First-principles data

Within r²SCAN, Bi₂Sr₂O₅ (Pnma) (temperature: 300) is found to have a lattice thermal conductivity along the most conductive direction at 300 K (BTE, r2SCAN) of 3.93 W/mK, an average LTC at 300 K excluding isotope scattering, from r2SCAN Boltzmann transport calculations of 2.99 W/mK, a 4-phonon to total scattering rate ratio for heat-carrying modes (phonon BTE, r2SCAN, 300 K) of 6.0 %, a Λ50 at 300 K (phonon BTE, r2SCAN) of 46.3 nm, a BTE-calculated LTC along the a axis at 300 K using r2SCAN of 3.93 W/mK and a κ_lat,b (300 K, BTE, r2SCAN) of 1.77 W/mK.